Task: estimate the GW (G0W0@PBEsol) result for cubic perovskite LiSrH3.
Answer: theoretical band gap 3.49 eV

Task: estimate the PET-MAD-S 1.6 (machine-learned potential) result for TiAs (P63/mmc, No. 194).
Answer: volume 17.3 Å³/atom

Q: What does PBE give for Y2TaNbO8 (P2) (+1.5% uniaxial strain along [010])?
A: The volume is 12.6 Å³/atom.

Q: What does PBEsol give for HgZn7Te8 (Pm, No. 6) ((010) plane strained biaxially by +3%)?
A: The volume is 29.9 Å³/atom.